When orthorhombic HfGe (110) (space group Cmcm) (10.4 Å film) is calculated with LDA (remark: doubtful: it includes the strain energy of another functional's geometry), the surface energy is 2.4 J/m². When the (001) surface of Sc2NO (space group C2/c) (4.4 Å film) is calculated with HISS (remark: doubtful: it includes the strain energy of another functional's geometry), the surface energy is 1.4 J/m². When trigonal ordered Rb0.5K0.5ZnP (11-20) (space group P-3m1) (8.1 Å film) is calculated with HSE06, the surface energy is 0.5 J/m². We ran r2SCAN on tetragonal Fe5PtPdNi3 (110) (space group P4mm) (5.5 Å film) (remark: doubtful: it includes the strain energy of another functional's geometry) and found that its surface energy is 2.2 J/m². We ran PET-OMat-S (machine-learned potential) on the (001) surface of CrFe2Pd8 (space group C2/m) (11.6 Å film) (remark: not the ground state) and found that its surface energy is 1.8 J/m². We ran HSE12s on rhombohedral BaPt3 (10-10) (space group R-3m) (3.9 Å film) (remark: doubtful: it includes the strain energy of another functional's geometry) and found that its surface energy is 1.2 J/m². When the (11-20) surface of Mg4RhAu2Ag (space group R-3m) (9.1 Å film) is calculated with optPBE-vdW (remark: doubtful: it includes the strain energy of another functional's geometry), the surface energy is 1.0 J/m². We ran PET-OMAD-S (machine-learned potential) on hexagonal Be2Zr (10-11) (space group P6/mmm) (9.2 Å film) (remark: doubtful: the cells may differ in a second way, such as a distortion that only some of them made, so their differences needn't come from the stated change) and found that its surface energy is 1.6 J/m². We ran PET-OMat-S (machine-learned potential) on tetragonal YbMn2Ge2 (100) (space group I4/mmm) (7.8 Å film) and found that its surface energy is 1.6 J/m². We ran mBEEF on orthorhombic MgRuGa (100) (space group Amm2) (14.7 Å film) (remark: doubtful: it includes the strain energy of another functional's geometry) and found that its surface energy is 1.4 J/m². We ran HSE06 on the (010) surface of Lu2ZrO5 (space group Cmcm) (10.9 Å film) and found that its surface energy is 1.3 J/m². When the (100) surface of CoPd3Ni4 (space group I4/mmm) (5.5 Å film) is calculated with r2SCAN, the surface energy is 2.1 J/m². We ran r2SCAN+SOC on the (110) surface of Ti4NbRu5 (space group P4/mmm) (6.5 Å film) (remark: doubtful: it includes the strain energy of another functional's geometry) and found that its surface energy is 2.7 J/m². When the (110) surface of FeBi2F8 (space group C2/m) (11.5 Å film) is calculated with CHGNet 0.3.0 (machine-learned potential), the surface energy is 0.4 J/m². When trigonal PtSbSe (11-20) (space group P3m1) (11.7 Å film) is calculated with HSE06 (remark: doubtful: it includes the strain energy of another functional's geometry), the surface energy is 0.7 J/m². When the (010) surface of Ta3Al (space group Cmcm) (4.7 Å film) is calculated with EAM (force field), the surface energy is 1.6 J/m². When tetragonal La2BiTe (101) (space group I41/amd) (11.6 Å film) is calculated with HSE06 (remark: doubtful: it includes the strain energy of another functional's geometry), the surface energy is 0.7 J/m². When the (010) facet of orthorhombic lutetium(III) telluride (Lu2Te3) (space group Fddd) (11.9 Å film) is calculated with PET-OMAD-S (machine-learned potential), the surface energy is 0.3 J/m². When the (010) facet of orthorhombic sodium carbide (NaC) (space group Immm) (16.2 Å film) is calculated with WC (remark: doubtful: it includes the strain energy of another functional's geometry), the surface energy is 0.5 J/m². We ran r2SCAN on tetragonal TiTa2 (110) (space group I4/mmm) (9.3 Å film) and found that its surface energy is 2.3 J/m². When trigonal Ta4Nb5 (10-10) (space group P-3m1) (16.1 Å film) is calculated with PET-OMat-S (machine-learned potential), the surface energy is 2.2 J/m². We ran PBEsol on the (11-20) facet of hexagonal lead sulfide (PbS) (space group P63/mmc) (8.1 Å film) and found that its surface energy is 0.3 J/m². When tetragonal WMo2Cr (110) (space group P4mm) (6.5 Å film) is calculated with PBEsol, the surface energy is 3.3 J/m². We ran PET-OMat-S (machine-learned potential) on orthorhombic MgNi2As (010) (space group Cmcm) (14.4 Å film) and found that its surface energy is 1.2 J/m². When tetragonal NiTaO4 (110) (space group I41md) (9.3 Å film) is calculated with SOGGA (remark: doubtful: it includes the strain energy of another functional's geometry), the surface energy is 1.0 J/m². We ran PET-OMat-S (machine-learned potential) on the (11-20) surface of CdInSbSe (space group R3m) (9.0 Å film) and found that its surface energy is 0.3 J/m². When monoclinic Mg4Y3Cu2 (001) (space group C2/m) (7.6 Å film) is calculated with PBEsol, the surface energy is 0.9 J/m². We ran PBEsol on hexagonal WNi3 (0001) (space group P63/mmc) (6.3 Å film) and found that its surface energy is 2.5 J/m². We ran PBEsol+D3(BJ) on trigonal ordered BaCd0.5Zn0.5OS (11-20) (space group P3m1) (8.2 Å film) (remark: doubtful: it includes the strain energy of another functional's geometry) and found that its surface energy is 0.9 J/m². We ran HSE06 on monoclinic TaTi2Si3 (100) (space group P2/m) (8.4 Å film) (remark: doubtful: it includes the strain energy of another functional's geometry) and found that its surface energy is 2.0 J/m². We ran PBEsol on hexagonal MgCuP (10-10) (space group P-62m) (5.4 Å film) and found that its surface energy is 1.3 J/m². When the (100) surface of Ti2Pt (space group I4/mmm) (7.8 Å film) is calculated with r2SCAN+SOC, the surface energy is 2.4 J/m².